Calculated properties

SiO₂(101) surface (α-cristobalite) bearing 4.9 OH/nm² as single silanols, reaction O-Ta(NMe2)4* + OH → O-Ta(NMe2)3(OH)* + NMe2 (ligand's substitution by a radical; following O-H* + Ta(NMe2)5 → O-Ta(NMe2)4* + HNMe2; the grafted Ta is bonded to one O of the surface), cell cross-section 1.63 nm² parallel to the surface | rev-vdW-DF2//r²SCAN+rVV10 (remark: not checked against measurements) | reaction energy ΔE, separated reactants → separated products: -1.76 eV | pre-desorption reaction energy, from separated reactants to adsorbed products: -1.99 eV | energy required to desorb the gaseous product: 0.23 eV
reaction iPr-dad* → 2 CH3CH(CH3)NCH* on Al-terminated NiAl(100), iPr-dad: 1,4-diisopropyl-1,4-diazabutadiene | rev-vdW-DF2 (remark: not checked against measurements) | reaction energy at infinite separation of the adsorbed species: -0.91 eV
(0001) face of β-Si₃N₄ bearing 6.0 NH₂ and 6.0 NH per 100 Å², reaction N-H* + N-Ta(NMe2)4* → (N)2Ta(NMe2)3* + HNMe2 (later ligand exchange; following N-H* + Ta(NMe2)5 → N-Ta(NMe2)4* + HNMe2; the grafted Ta is bonded to one NH of the surface), calculated in a cell of 1.50 square nanometers | r²SCAN+rVV10 (remark: not checked against measurements; may be largely strain) | ΔE_rxn (to separated products): 0.96 eV | reaction energy with the products still adsorbed: 0.67 eV | ΔE_des (gaseous product): 0.29 eV
Pt(CH₂CHCH)(ads) → Pt(ads) + CH₂CHCH(ads) on Pt(111) | rev-vdW-DF2 (remark: this method puts whole depositions too far uphill) | reaction energy at infinite separation of the adsorbed species: 0.23 eV
dissociation of SiCl₂OCH₃* into SiClOCH₃* and Cl* on the Si-terminated HfSi(210) surface (lattice parameters b < c < a) | r²SCAN+rVV10//rev-vdW-DF2 (remark: not checked against measurements) | reaction energy at infinite separation of the adsorbed species: -0.10 eV
SiBr₂I₂(ads) → SiBr₂I(ads) + I(ads) on Si-terminated Mo₅Si₃(110) | RPBE//rev-vdW-DF2 (remark: not checked against measurements) | reaction energy at infinite separation of the adsorbed species: -0.27 eV
Si₄O₅N₂ glass, reaction Si-N + HCl → Si-Cl + H-N of one molecule with one Si-N bond, one 1.75 Å Si-N bond singled out for a low TS, attacked Si center bearing 2 O and 2 N, outgoing N attached to 3 Si with its other bonds 115° and 129° from the one that breaks | rev-vdW-DF2 on r²SCAN+rVV10 geometries (remark: the same calculation in r2SCAN+rVV10 missed its lab check on reaction energies; a learned potential made the glass; the attacked bond doesn't fully break) | Δ_rE relative to the infinitely separated molecule and glass, negative if exoergic: -0.17 eV
the reaction Hf(NH2)(Cp)* → Hf(Cp)* + NH2* on Hf/N-terminated HfN(100) | rev-vdW-DF2 (remark: this method puts whole depositions too far uphill) | reaction energy at infinite separation of the adsorbed species: 1.24 eV
LaF3(0001), ligand transfer F* + BCl3 → Cl* + BFCl2, which hands Cl to a top La atom (originally bonded to 9 F; already with 1 Cl in place of as many F), 1.33 nm² cell | HSE06-D3(BJ)//r²SCAN+rVV10 (remark: not checked against measurements; other bonds change too) | energy of the separated products relative to the most strongly bound state found: 1.30 eV
elementary step BH₃* + Br* ⟶ BH₂* + HBr* on Br-precovered Mo(321) at 6.3 Br per nm², 1.11 nm² of surface per periodic cell | rev-vdW-DF2 (remark: not checked against measurements) | reaction energy at infinite separation of the adsorbed species: 1.51 eV
GaF3(01-12) at its fivefold site, ligand transfer F* + SiCl(CH3)3 → Cl* + SiF(CH3)3, which hands Cl to a top Ga atom (originally bonded to 5 F), 2.01 nm² cell | r²SCAN+rVV10 (remark: not checked against measurements; the ligand ends on another atom) | energy of the separated products relative to the most strongly bound state found: 1.59 eV
step in which adsorbed Al(CH₃)₂ and adsorbed NiCl₂ react to give adsorbed Al(CH₃)₂Cl and adsorbed NiCl on Al-terminated Ni₂Al₃(101̄1) | r²SCAN+rVV10//rev-vdW-DF2 (remark: this method puts whole depositions too far uphill) | reaction energy at infinite separation of the adsorbed species: -0.01 eV
amorphous Nb2O5, reaction Nb-O + H2 → Nb-H + H-O of one molecule with one Nb-O bond, at one 1.89 Å bond picked as typical, with the attacked Nb bonded to 7 O, and the leaving O to 2 Nb at an angle of 139° to the bond | r²SCAN+rVV10 (remark: this method missed its lab check on reaction energies; a learned potential made the glass; other bonds change too; the search is unsure in glasses with a metal; reducing the cations instead may be far more favourable; the attacked bond doesn't fully break) | Δ_rE relative to the infinitely separated molecule and glass, negative if exoergic: 1.22 eV
Hf₂Si₂O₅N₂ glass, reaction Hf-N + HCl → Hf-Cl + H-N of one molecule with one Hf-N bond, at one 2.06 Å bond picked for a low product, with the attacked Hf bonded to 5 O and 1 N, and the leaving N to 1 Si and 2 Hf at angles of 100° and 120° to the bond | rev-vdW-DF2 on r²SCAN+rVV10 geometries (remark: the same calculation in r2SCAN+rVV10 missed its lab check on reaction energies; a learned potential made the glass; other bonds change too; the search is unsure in glasses with a metal; the molecule falls apart with no barrier; the attacked bond doesn't fully break; counted from a lower form of the glass) | Δ_rE relative to the infinitely separated molecule and glass, negative if exoergic: -1.22 eV
amorphous Ta2O5 with 4.7 OH per nm², reaction O-H* + O-Zr(NEtMe)3* → (O)2Zr(NEtMe)2* + HNEtMe (later ligand exchange; following O-H* + Zr(NEtMe)4 → O-Zr(NEtMe)3* + HNEtMe; the grafted Zr is bonded to one O and one OH of the surface), 1.27 nm² cell | HSE06-D3(BJ)//r²SCAN+rVV10 (remark: not checked against measurements; one patch of a glass that a learned potential made) | ΔE_rxn (separated products, best site found): -0.46 eV
bare wurtzite ZnO(10-10), etch step *ZnBr + *O + HBr(g) → *ZnBr-Br + *O-H, where Br is shared with Zn (HBr splitting its H-Br bond; once the site has reacted with 1 HBr), 1.34 nm² cell | HSE06-D3(BJ)//r²SCAN+rVV10 (remark: not checked against measurements) | reaction energy from separated reactants to product: -2.30 eV
decomposition of surface-bound CH₃CHOH to surface-bound CH₃CHO and hydrogen adatom on Ni(111) | rev-vdW-DF2 (remark: not checked against measurements) | reaction energy at infinite separation of the adsorbed species: -0.49 eV
AlHF* → AlF* + H* on Al/Ru-terminated RuAl(110) | optB88-vdW//rev-vdW-DF2 (remark: this method puts whole depositions too far uphill) | reaction energy at infinite separation of the adsorbed species: 0.08 eV
La₂O₃ glass, reaction La-O + H2O → La-OH + H-O of one molecule with one La-O bond, one scissile bond of 2.45 Å picked for a low-energy TS, attacked La centre bearing 6 O, departing O bearing 4 La at 91°, 102° and 152° to the scissile bond | r²SCAN+rVV10 (remark: this method missed its lab check on reaction energies; a learned potential made the glass; other bonds change too; the search is unsure in glasses with a metal; the attacked bond doesn't fully break) | Δ_rE relative to the infinitely separated molecule and glass, negative if exoergic: -1.63 eV
bare Ge(100), with buckled dimers (p(2×2)), reaction InMe3 → InMe2* + Me* (dissociative adsorption), 1.28 nm² cell | RPBE//r²SCAN+rVV10 (remark: not checked against measurements) | reaction energy relative to the separated reactants: -1.25 eV | reaction energy ΔE, separated reactants → product, at the most favorable site found: -1.25 eV
CF₃C(O)₂CHC(CF₃)O* cleavage to hfac* + O* at the Rh(100) surface, hfac: hexafluoroacetylacetonate | optB88-vdW//rev-vdW-DF2 (remark: not checked against measurements) | reaction energy at infinite separation of the adsorbed species: -0.66 eV
unpassivated NiO(100) surface, etch step SF4(g) → F (on 1 Ni) + SF3 (on 2 Ni and 1 O), with the surface's Ni-O parted (SF4 breaking its S-F bond), simulation cell with a 1.38 nm² cross-section parallel to the surface | rev-vdW-DF2//r²SCAN+rVV10 (remark: not checked against measurements; no Hubbard U) | reaction energy from the separated reactants to the product: -0.69 eV
dissociation of adsorbed Ta(CH₃OH)(CH₃O)₄N to adsorbed Ta(CH₃O)₄N and CH₃OH on N-terminated ε-TaN(101̄1) | r²SCAN+rVV10//rev-vdW-DF2 (remark: this method puts whole depositions too far uphill) | reaction energy at infinite separation of the adsorbed species: -1.02 eV
the reaction H2* → 2 H* on Al-terminated γ-TiAl(110) precovered with 10.2 CH3 per nm², 1.37 nm² cell | RPBE//rev-vdW-DF2 (remark: not checked against measurements; the surface itself rearranges; the layer rearranges into a lower form than its reference; the layer has a lower arrangement that the search missed; may include a further rebuilding of the surface) | reaction energy at infinite separation of the adsorbed species: -1.16 eV